- MgRh3B (Pm-3m): r²SCAN ΔEf -0.42 eV per atom